Calculated properties

## Li8Al16Nb5V3N32 (P1)
SCAN results
energy of formation: -1.35 eV/atom

## Ca9Sn3N2 (calcium tin nitride) (P-3m1)
r2SCAN results
energy of formation: -0.92 eV/atom